First-principles data

Experimentally, SnS2 (P-3m1) has an ionisation energy of 6.54 eV. Calculations on a sheet of 4H-SnS2 in P63mc (4 layers) with r2SCAN+D3(BJ) yield an ionization energy of 7.01 eV.
With rev-vdW-DF2, we obtain for a sheet of orthorhombic indium(I) bromide (InBr) in Cmcm, orthorhombic (1 ML) an ionization energy of 5.21 eV.
Calculations on a sheet of orthorhombic antimony(III) telluride (Sb2Te3) in Pnma, orthorhombic (N = 2 layers) with PBEsol+D3 yield an ionization energy of 4.49 eV.
Measurements on PbS (Fm-3m) find an ionisation energy of 5 eV (photoemission threshold). Calculations on B1 lead(II) sulfide (001) (film 6.0 angstroms in thickness) with HSEsol yield an ionization energy of 4.97 eV.
With DFT-PBE, we obtain for the (11-20) surface of GeSi5 in P3m1 (3.9 Å film, hydrogen-capped) an ionization energy of 5.10 eV.
Calculations on the (110) surface of Al3PN2 in Cmc21 (15.1 Å film) with DFT-PBE yield an ionization energy of 5.67 eV.
Calculations on trigonal AlBN2 (11-20) in P3m1, trigonal (film 5.7 angstroms in thickness) with vdW-DF-cx yield an ionization energy of 5.36 eV.
Calculations on trigonal ordered Mg0.5Zn0.5Se (11-20) in P3m1, trigonal (film 8.3 angstroms in thickness) with revPBE+D3 yield an ionization energy of 5.94 eV.